DFT results

Compound, Space group, Functional, Net moment [μB per atom]
MoRb2O3F2, #6, r2SCAN meta-GGA, 0.00
SrRb2Cl4, #139, r2SCAN+rVV10, 0.00
HgIn3Sb3Te, R3m, r2SCAN+rVV10, 0.00
Cu3LiTe2, #166, r2SCAN meta-GGA, 0.00
Zr2MnLi2I12, #149, r2SCAN+rVV10, 0.00
Sc2C3N6, #12, r2SCAN meta-GGA, 0.00
Ag3Cs3Sb2, #166, DFT (PBE), 0.00
HfNaCsO3, #107, r2SCAN meta-GGA, 0.00
ZnSiAs2, #112, r2SCAN+rVV10, 0.00
Zn2KSb2, #139, r2SCAN meta-GGA, 0.00
BaNa2SiO4, #121, r2SCAN meta-GGA, 0.00
Co3MnScSi, #156, r2SCAN meta-GGA, 0.83
CdIBr, Pmmn, r2SCAN+D4, 0.00
Cs3AsO4, #121, r2SCAN meta-GGA, 0.00
GaOF, #33, r2SCAN+D4, 0.00
BiMgBaAs, #139, r2SCAN+rVV10, 0.00
TiCuAl, Imma, r2SCAN meta-GGA, 0.44
HfLuRbO4, #10, r2SCAN+rVV10, 0.00
pyrite-type PbO2, #205, r2SCAN meta-GGA, 0.00
MgAc2O4, #64, DFT (PBEsol), 0.00
Li2PoF6, #162, r2SCAN meta-GGA, 0.00
Hf2SnH, I4/mcm, DFT (PBEsol), 0.00
Na2Ti2O4(OH)2·H2O, #3, r2SCAN+rVV10, 0.00
Cs2CdTiSe4, C2/c, r2SCAN meta-GGA, 0.00